Relaxed structures from a DFT study of MoCl5 adsorbed on Mo(321) precovered with 10.8 NH per nm²

They can include metastable forms and reference structures, such as a clean host or a free molecule. Learned potentials proposed many of the starting structures, and made any amorphous part.

A slab (Cl5H12Mo67N12), relaxed in rev-vdW-DF2 with the first 30 atoms held:
96
Lattice="9.9571 0 0 -1.9914 11.1768 0 0 0 27.5" pbc="T T F"
Mo 0 0 6
Mo 7.966 1.863 6
Mo 5.974 3.726 6
Mo 3.983 5.588 6
Mo 1.991 7.451 6
Mo 0 9.314 6
Mo 2.987 0.532 6.841
Mo 0.996 2.395 6.841
Mo 8.961 4.258 6.841
Mo 6.97 6.121 6.841
Mo 4.978 7.983 6.841
Mo 2.987 9.846 6.841
Mo 5.974 1.065 7.683
Mo 3.983 2.927 7.683
Mo 1.991 4.79 7.683
Mo 0 6.653 7.683
Mo 7.966 8.516 7.683
Mo 5.974 10.379 7.683
Mo 8.961 1.597 8.525
Mo 6.97 3.46 8.525
Mo 4.978 5.322 8.525
Mo 2.987 7.185 8.525
Mo 0.996 9.048 8.525
Mo -0.996 10.911 8.525
Mo 3.983 0.266 9.366
Mo 1.991 2.129 9.366
Mo 0 3.992 9.366
Mo 7.966 5.854 9.366
Mo 5.974 7.717 9.366
Mo 3.983 9.58 9.366
Mo 6.99 0.799 10.209
Mo 4.989 2.669 10.173
Mo 2.959 4.533 10.183
Mo 0.965 6.409 10.198
Mo -1.015 8.28 10.194
Mo 6.989 10.104 10.18
Mo 5.971 5.042 11.014
Mo 3.96 6.92 11.022
Mo 1.97 8.783 11.044
Mo 0.037 1.312 11.056
Mo 8.014 3.191 11.069
Mo -0.001 10.65 11.095
Mo 4.952 0.002 11.889
Mo 2.988 1.879 11.86
Mo 1.012 3.77 11.949
Mo -1.004 5.63 11.898
Mo 6.948 7.474 11.883
Mo 4.96 9.327 11.904
Mo 8.04 0.436 12.666
Mo 6.1 2.343 12.725
Mo 4.067 4.235 12.743
Mo 2.007 6.076 12.787
Mo 0.034 8.047 12.764
Mo 8.028 9.84 12.85
Mo 4.938 6.696 13.542
Mo 1.031 1.182 13.584
Mo 8.995 2.952 13.563
Mo 6.953 4.848 13.564
Mo 2.902 8.616 13.584
Mo 0.923 10.542 13.823
N 7.346 1.596 14.22
Mo 3.935 1.827 14.24
N 5.316 3.508 14.248
N 3.191 5.309 14.283
N 1.28 7.329 14.263
Mo -0.253 5.519 14.531
Mo 7.739 7.396 14.517
Mo 5.711 9.186 14.495
Mo 3.907 11.121 14.475
Mo 1.881 3.772 14.757
N 7.642 9.412 14.882
N 8.251 4.166 15.021
N 6.242 6.076 15.014
N 4.21 7.889 15.013
N 2.449 9.874 15.075
H 7.456 1.843 15.211
H 3.462 5.686 15.202
H 5.327 3.668 15.267
H 1.25 7.395 15.289
H 8.088 9.911 15.661
Cl -0.007 1.514 15.853
N -1.029 6.869 15.896
N 5.216 10.438 15.852
H 8.039 3.96 16.005
N 0.845 4.789 16
H 6.038 5.895 16.004
H 4.032 7.745 16.015
H 2.293 9.683 16.07
Mo 2.415 1.504 16.192
Cl 0.05 10.259 16.267
Cl 4.974 1.198 16.507
H 5.527 10.783 16.766
Cl 3.291 3.777 16.855
H -0.847 7.024 16.894
H 0.909 4.9 17.019
Cl 2.146 1.324 18.574

A slab (Cl5H12Mo67N12), relaxed in rev-vdW-DF2 with the first 30 atoms held:
96
Lattice="9.9571 0 0 -1.9914 11.1768 0 0 0 27.5" pbc="T T F"
Mo 0 0 6
Mo 7.966 1.863 6
Mo 5.974 3.726 6
Mo 3.983 5.588 6
Mo 1.991 7.451 6
Mo 0 9.314 6
Mo 2.987 0.532 6.841
Mo 0.996 2.395 6.841
Mo 8.961 4.258 6.841
Mo 6.97 6.121 6.841
Mo 4.978 7.983 6.841
Mo 2.987 9.846 6.841
Mo 5.974 1.065 7.683
Mo 3.983 2.927 7.683
Mo 1.991 4.79 7.683
Mo 0 6.653 7.683
Mo 7.966 8.516 7.683
Mo 5.974 10.379 7.683
Mo 8.961 1.597 8.525
Mo 6.97 3.46 8.525
Mo 4.978 5.322 8.525
Mo 2.987 7.185 8.525
Mo 0.996 9.048 8.525
Mo -0.996 10.911 8.525
Mo 3.983 0.266 9.366
Mo 1.991 2.129 9.366
Mo 0 3.992 9.366
Mo 7.966 5.854 9.366
Mo 5.974 7.717 9.366
Mo 3.983 9.58 9.366
Mo 6.968 0.81 10.181
Mo 4.981 2.67 10.172
Mo 2.964 4.54 10.187
Mo 0.977 6.412 10.201
Mo -1.002 8.258 10.155
Mo 6.977 10.118 10.207
Mo 5.961 5.043 11.02
Mo 3.966 6.917 11.034
Mo 0.031 1.327 11.065
Mo 8.006 3.175 11.061
Mo 1.97 8.787 11.065
Mo 0.009 10.657 11.094
Mo 4.991 0.005 11.903
Mo 2.975 1.887 11.867
Mo -0.995 5.632 11.868
Mo 6.951 7.449 11.896
Mo 4.955 9.342 11.906
Mo 1.011 3.771 11.96
Mo 6.089 2.339 12.748
Mo 8.053 9.732 12.68
Mo 8.032 0.445 12.77
Mo 4.042 4.258 12.759
Mo 2.026 6.092 12.805
Mo 0.041 8.056 12.781
Mo 8.951 3.036 13.565
Mo 6.909 4.805 13.558
Mo 4.98 6.757 13.573
Mo 2.968 8.636 13.63
Mo 0.916 1.162 13.652
Mo 0.934 10.557 13.809
Mo 3.881 1.834 14.227
N 7.379 10.915 14.187
N 7.325 1.64 14.256
N 5.272 3.506 14.262
N 3.164 5.289 14.314
N 1.25 7.312 14.295
Mo -0.288 5.583 14.455
Mo 7.719 7.354 14.479
Mo 5.811 9.251 14.548
Mo 3.861 11.125 14.557
Mo 1.821 3.782 14.802
N 8.234 4.242 15.032
N 6.24 6.032 15.017
N 4.302 7.944 15.075
N 2.373 9.864 15.11
H 3.473 5.683 15.214
H 7.379 10.947 15.22
H 7.443 1.826 15.26
H 5.267 3.668 15.281
H 1.344 7.385 15.317
N 7.174 8.511 15.887
N 5.095 10.453 15.923
Cl 0.027 1.946 15.991
H 8.021 4.032 16.014
N 0.815 4.979 15.967
H 6.054 5.904 16.019
H 4.108 7.761 16.067
H 2.167 9.67 16.097
Cl -0.227 10.291 16.06
Mo 2.397 1.5 16.197
Cl 4.913 1.194 16.54
Cl 3.187 3.772 16.929
H 7.318 8.69 16.886
H 5.145 10.535 16.944
H 0.863 5.066 16.989
Cl 2.208 1.124 18.565

A slab (Cl5H12Mo67N12), relaxed in rev-vdW-DF2 with the first 30 atoms held:
96
Lattice="9.9571 0 0 -1.9914 11.1768 0 0 0 27.5" pbc="T T F"
Mo 0 0 6
Mo 7.966 1.863 6
Mo 5.974 3.726 6
Mo 3.983 5.588 6
Mo 1.991 7.451 6
Mo 0 9.314 6
Mo 2.987 0.532 6.841
Mo 0.996 2.395 6.841
Mo 8.961 4.258 6.841
Mo 6.97 6.121 6.841
Mo 4.978 7.983 6.841
Mo 2.987 9.846 6.841
Mo 5.974 1.065 7.683
Mo 3.983 2.927 7.683
Mo 1.991 4.79 7.683
Mo 0 6.653 7.683
Mo 7.966 8.516 7.683
Mo 5.974 10.379 7.683
Mo 8.961 1.597 8.525
Mo 6.97 3.46 8.525
Mo 4.978 5.322 8.525
Mo 2.987 7.185 8.525
Mo 0.996 9.048 8.525
Mo -0.996 10.911 8.525
Mo 3.983 0.266 9.366
Mo 1.991 2.129 9.366
Mo 0 3.992 9.366
Mo 7.966 5.854 9.366
Mo 5.974 7.717 9.366
Mo 3.983 9.58 9.366
Mo 6.985 0.804 10.206
Mo 4.986 2.676 10.171
Mo 2.964 4.534 10.185
Mo 0.966 6.411 10.2
Mo -1.013 8.263 10.188
Mo 6.981 10.108 10.198
Mo 0.03 1.332 11.049
Mo 5.976 5.056 11.022
Mo 3.958 6.92 11.029
Mo 8.006 3.19 11.063
Mo 1.958 8.783 11.055
Mo -0.002 10.644 11.074
Mo 4.963 0.008 11.884
Mo 2.982 1.878 11.854
Mo 1.015 3.768 11.948
Mo -0.995 5.626 11.902
Mo 6.94 7.484 11.911
Mo 4.941 9.336 11.906
Mo 8.031 0.409 12.693
Mo 6.094 2.346 12.724
Mo 4.069 4.246 12.749
Mo 7.987 9.834 12.725
Mo 2.015 6.079 12.793
Mo -0.006 8.03 12.793
Mo 0.997 1.147 13.549
Mo 8.982 2.946 13.58
Mo 6.961 4.857 13.569
Mo 4.972 6.743 13.553
Mo 2.927 8.626 13.593
Mo 0.902 10.515 13.758
N 7.342 1.612 14.207
Mo 3.918 1.826 14.215
N 5.307 3.505 14.251
N 3.19 5.298 14.295
N 1.282 7.329 14.262
Mo -0.249 5.517 14.542
Mo 3.859 11.118 14.503
Mo 7.743 7.407 14.623
Mo 5.785 9.252 14.629
Mo 1.871 3.764 14.762
N 8.246 4.174 15.028
N 6.244 6.069 15.023
N 4.262 7.941 15.028
N 2.38 9.871 15.077
H 7.401 1.786 15.219
H 3.485 5.684 15.203
H 5.321 3.67 15.269
H 1.258 7.39 15.288
Cl -0.061 1.617 15.796
N -0.97 6.791 15.938
N 7.088 8.7 15.946
N 5.149 10.522 15.911
H 8.024 3.973 16.011
N 0.868 4.798 16.004
H 6.029 5.886 16.01
H 4.073 7.782 16.026
Cl -0.242 10.255 15.987
Mo 2.354 1.456 16.136
H 2.151 9.691 16.061
Cl 4.885 1.158 16.51
Cl 3.253 3.708 16.874
H -0.803 6.93 16.94
H 7.336 8.995 16.896
H 5.275 10.76 16.9
H 0.967 4.949 17.015
Cl 2.05 1.142 18.499

A slab (Cl5H12Mo67N12, net moment 2.4 μB), relaxed in rev-vdW-DF2 with the first 30 atoms held:
96
Lattice="9.9571 0 0 -1.9914 11.1768 0 0 0 27.5" pbc="T T F"
Mo 0 0 6
Mo 7.966 1.863 6
Mo 5.974 3.726 6
Mo 3.983 5.588 6
Mo 1.991 7.451 6
Mo 0 9.314 6
Mo 2.987 0.532 6.841
Mo 0.996 2.395 6.841
Mo 8.961 4.258 6.841
Mo 6.97 6.121 6.841
Mo 4.978 7.983 6.841
Mo 2.987 9.846 6.841
Mo 5.974 1.065 7.683
Mo 3.983 2.927 7.683
Mo 1.991 4.79 7.683
Mo 0 6.653 7.683
Mo 7.966 8.516 7.683
Mo 5.974 10.379 7.683
Mo 8.961 1.597 8.525
Mo 6.97 3.46 8.525
Mo 4.978 5.322 8.525
Mo 2.987 7.185 8.525
Mo 0.996 9.048 8.525
Mo -0.996 10.911 8.525
Mo 3.983 0.266 9.366
Mo 1.991 2.129 9.366
Mo 0 3.992 9.366
Mo 7.966 5.854 9.366
Mo 5.974 7.717 9.366
Mo 3.983 9.58 9.366
Mo 6.977 0.79 10.198
Mo 4.989 2.654 10.196
Mo 2.996 4.518 10.198
Mo 1.007 6.378 10.212
Mo -0.979 8.24 10.216
Mo 6.985 10.102 10.213
Mo 0.034 1.29 11.016
Mo 7.997 3.143 11.04
Mo 6.017 5.001 11.039
Mo 4.026 6.872 11.033
Mo 2.034 8.748 11.005
Mo 0.044 10.61 11.011
Mo 2.994 1.856 11.915
Mo 0.991 3.719 11.935
Mo 4.986 9.293 11.926
Mo 3.002 11.173 11.909
Mo 8.96 5.587 11.954
Mo 6.974 7.439 11.954
Mo 8.03 0.501 12.787
Mo 6.034 2.315 12.828
Mo 4.068 4.196 12.756
Mo 2.084 6.105 12.758
Mo 0.116 7.986 12.78
Mo 8.077 9.83 12.773
Mo 1.062 0.979 13.444
Mo 1.129 10.348 13.439
Mo 8.986 2.817 13.485
Mo 6.99 4.672 13.496
Mo 5.017 6.533 13.492
Mo 3.035 8.449 13.474
Mo 1.79 3.649 14.471
Mo -0.208 5.504 14.477
Mo 7.777 7.36 14.488
Mo 5.787 9.219 14.473
Mo 3.774 1.771 14.64
Mo 3.806 11.081 14.661
N 7.832 0.078 14.789
N 3.788 3.86 14.758
N 1.794 5.675 14.801
N -0.178 7.523 14.804
N 7.79 9.386 14.805
N 5.805 1.983 14.858
N 1.753 1.735 15.174
N -0.154 3.59 15.212
N 7.819 5.441 15.222
N 5.845 7.299 15.217
N 3.865 9.095 15.193
N 1.791 10.971 15.397
H 8.361 0.454 15.585
H 4.231 4.293 15.577
H 2.258 6.16 15.578
H 0.338 7.941 15.595
H -1.663 9.831 15.589
H 1.148 10.154 15.58
H 6.248 2.399 15.685
H 1.474 1.387 16.109
H -0.359 3.21 16.145
H 3.597 8.726 16.121
H 7.587 5.074 16.153
H 5.598 6.973 16.16
Cl 6.21 0.036 17.281
Cl 3.801 2.286 17.27
Cl 1.788 8.61 17.514
Cl -0.624 10.924 17.569
Mo 1.792 11.038 17.618
Cl 1.967 11.175 19.899

A slab (Cl5H12Mo67N12), relaxed in rev-vdW-DF2 with the first 30 atoms held:
96
Lattice="9.9571 0 0 -1.9914 11.1768 0 0 0 27.5" pbc="T T F"
Mo 0 0 6
Mo 7.966 1.863 6
Mo 5.974 3.726 6
Mo 3.983 5.588 6
Mo 1.991 7.451 6
Mo 0 9.314 6
Mo 2.987 0.532 6.841
Mo 0.996 2.395 6.841
Mo 8.961 4.258 6.841
Mo 6.97 6.121 6.841
Mo 4.978 7.983 6.841
Mo 2.987 9.846 6.841
Mo 5.974 1.065 7.683
Mo 3.983 2.927 7.683
Mo 1.991 4.79 7.683
Mo 0 6.653 7.683
Mo 7.966 8.516 7.683
Mo 5.974 10.379 7.683
Mo 8.961 1.597 8.525
Mo 6.97 3.46 8.525
Mo 4.978 5.322 8.525
Mo 2.987 7.185 8.525
Mo 0.996 9.048 8.525
Mo -0.996 10.911 8.525
Mo 3.983 0.266 9.366
Mo 1.991 2.129 9.366
Mo 0 3.992 9.366
Mo 7.966 5.854 9.366
Mo 5.974 7.717 9.366
Mo 3.983 9.58 9.366
Mo 6.952 0.797 10.18
Mo 4.955 2.674 10.173
Mo 2.977 4.54 10.157
Mo 0.978 6.421 10.191
Mo -0.994 8.263 10.206
Mo 6.983 10.119 10.207
Mo 0 1.305 11.047
Mo 7.956 3.188 11.004
Mo 5.977 5.048 11.024
Mo 3.988 6.933 11.032
Mo 1.996 8.785 11.07
Mo 0.016 10.633 11.104
Mo 4.974 0.039 11.912
Mo 2.977 1.9 11.91
Mo 0.994 3.758 11.869
Mo 8.951 5.621 11.89
Mo 6.985 7.471 11.917
Mo 4.98 9.328 11.91
Mo 6.048 2.351 12.748
Mo 4.049 4.213 12.743
Mo 2.105 6.077 12.723
Mo 8.014 0.469 12.757
Mo 0.065 7.999 12.859
Mo 8.05 9.73 12.853
Mo 8.941 3.012 13.55
Mo 0.944 1.16 13.596
Mo 6.937 4.875 13.579
Mo 4.964 6.74 13.602
Mo 2.98 8.667 13.649
Mo 0.942 10.474 13.616
N 3.311 5.374 14.235
N 7.236 1.628 14.268
N 5.213 3.464 14.266
Mo -0.166 5.485 14.319
N 1.267 7.074 14.274
N 7.242 10.97 14.274
Mo 1.767 3.659 14.481
Mo 7.726 7.409 14.514
Mo 5.719 9.328 14.521
Mo 5.833 0.104 14.617
Mo 3.839 1.902 14.589
N 0.24 2.426 15.047
N 8.296 4.253 15.016
N 6.244 6.072 15.081
N 4.308 7.948 15.069
H 7.424 1.927 15.234
H 5.362 3.79 15.23
H 9.246 0.057 15.266
H 3.365 5.449 15.26
H 1.558 7.178 15.252
Mo -0.449 9.086 15.605
Cl 1.87 0.305 15.783
Cl 2.02 9.398 15.814
N 4.974 1.183 16.006
H 0.002 2.217 16.024
N 2.903 3.091 15.955
H 8.139 4.109 16.021
N 4.935 10.486 15.97
H 6.026 5.893 16.07
H 4.065 7.759 16.05
Cl -0.633 6.667 16.412
Cl 7.181 8.818 16.478
H 5.06 1.296 17.021
H 2.772 2.933 16.96
H 5.007 10.471 16.992
Cl -0.095 9.323 18.038

A slab (H12Mo66N12), relaxed in rev-vdW-DF2 with the first 30 atoms held:
90
Lattice="9.9571 0 0 -1.9914 11.1768 0 0 0 27.5" pbc="T T F"
Mo 0 0 6
Mo 7.966 1.863 6
Mo 5.974 3.726 6
Mo 3.983 5.588 6
Mo 1.991 7.451 6
Mo 0 9.314 6
Mo 2.987 0.532 6.841
Mo 0.996 2.395 6.841
Mo 8.961 4.258 6.841
Mo 6.97 6.121 6.841
Mo 4.978 7.983 6.841
Mo 2.987 9.846 6.841
Mo 5.974 1.065 7.683
Mo 3.983 2.927 7.683
Mo 1.991 4.79 7.683
Mo 0 6.653 7.683
Mo 7.966 8.516 7.683
Mo 5.974 10.379 7.683
Mo 8.961 1.597 8.525
Mo 6.97 3.46 8.525
Mo 4.978 5.322 8.525
Mo 2.987 7.185 8.525
Mo 0.996 9.048 8.525
Mo -0.996 10.911 8.525
Mo 3.983 0.266 9.366
Mo 1.991 2.129 9.366
Mo 0 3.992 9.366
Mo 7.966 5.854 9.366
Mo 5.974 7.717 9.366
Mo 3.983 9.58 9.366
Mo 6.987 0.807 10.205
Mo 4.987 2.678 10.194
Mo 2.973 4.541 10.211
Mo 0.981 6.403 10.21
Mo -1.022 8.257 10.189
Mo 6.976 10.094 10.165
Mo 0.036 1.314 11.027
Mo 1.99 8.762 11.045
Mo -0.027 10.621 10.988
Mo 8.002 3.213 11.075
Mo 5.976 5.054 11.074
Mo 3.979 6.922 11.082
Mo 4.945 0.01 11.871
Mo 3.016 1.87 11.883
Mo 1.034 3.784 11.92
Mo -0.987 5.648 11.933
Mo 6.969 7.489 11.922
Mo 4.954 9.329 11.932
Mo 8.049 0.429 12.64
Mo 6.07 2.33 12.782
Mo 4.074 4.2 12.836
Mo 2.094 6.124 12.826
Mo 0.046 7.995 12.765
Mo 8.016 9.806 12.861
Mo 0.997 1.137 13.457
Mo 8.975 2.906 13.512
Mo 0.878 10.493 13.459
Mo 6.956 4.862 13.637
Mo 4.929 6.767 13.645
Mo 2.884 8.745 13.671
N 7.409 1.585 14.249
Mo 3.836 1.556 14.315
Mo 1.836 3.43 14.345
N 5.374 3.506 14.302
N 3.404 5.485 14.294
N 1.308 7.35 14.296
Mo 6.017 0.021 14.484
Mo -0.165 5.468 14.523
Mo 5.768 9.226 14.548
Mo 7.792 7.397 14.575
N 8.328 4.124 15.031
N 7.738 9.455 14.956
N 6.266 6.107 15.091
N 4.19 8.021 15.09
N 2.21 10.39 15.062
H 7.597 1.836 15.232
H 5.288 3.475 15.33
H 3.164 5.429 15.294
H 1.245 7.378 15.323
H -1.733 9.968 15.701
N 1.078 4.494 15.815
N -0.954 6.769 15.928
H 8.132 3.909 16.017
H 1.984 10.193 16.045
N 5.167 10.542 15.961
H 6.071 5.908 16.079
H 4.019 7.869 16.091
H 5.797 11.024 16.617
H 0.847 4.212 16.775
H -0.821 6.851 16.942
